According to r2SCAN ΔSCF on r2SCAN+rVV10 geometries, a surface Ir atom (bonded to O and 9 Ir, and to Sn of the adsorbate; 1.2 Å below the adsorbate-free surface's top heavy atom; one of 3 alike) beside reacted SnCl4 (split into ClSn (on Ir) and 3 × Cl (on Ir)) on Ir(111)-(2×2) with 0.25 ML of O in fcc sites (surface coverage 0.98 nm⁻²) (remark: its lab check passed, but had no case like this; other products may be lower) has an Ir 4f7/2 core-level binding energy (CLBE, Fermi-level reference, aligned to one measured peak) of 60.61 eV, an Ir 4f7/2 binding energy shift relative to the substrate peak of -0.20 eV, an initial-state contribution to the substrate-referenced iridium 4f7/2 binding-energy shift of -0.30 eV and a final-state relaxation term in BE(Ir 4f7/2) − BE(substrate Ir 4f7/2) of 0.10 eV.